VSSe, two-dimensional (2D) nanosheet; PBE; formation energy: -0.80 eV per atom
PbSb2O6 [R-3m, no. 166], at 4.5 GPa; r2SCAN; electron effective mass: 2.80 electron masses
Pd5NiGe3 [Amm2, no. 38]; r2SCAN; lattice constant a: 3.529 Å; lattice constant b: 11.44 Å; lattice constant c: 6.487 Å; density: 10.25 g/cm³; mean distance to the nearest neighbour: 2.463 Å
ordered CaS0.5Se0.5 [R-3m, no. 166]; PBEsol; density: 3.328 g/cm³; mean distance to the nearest neighbour: 2.869 Å; lattice constant a: 4.069 Å; lattice constant c: 39.91 Å; mean distance from the Ca site to its 6 nearest neighbours: 2.879 Å
TaRu3 [Pm-3m, no. 221], lattice parameters set to TaCo3 values; PBE; mean distance to the nearest neighbour: 2.569 Å; mean distance from the Ru site to its 12 nearest neighbours: 2.569 Å
NbReS4 [P-6m2, no. 187]; PBE+D3(BJ); formation energy: -0.80 eV per atom
Rb3TaNb2O9 [Cm, no. 8], lattice parameters set to K3TaNb2O9 values; PBEsol; mean distance to the nearest neighbour: 2.097 Å; mean distance from the Rb site to its 12 nearest neighbours: 2.827 Å
α-Hf; rSCAN (remark: doubtful); mean Fermi velocity: 3.980 10⁵ m/s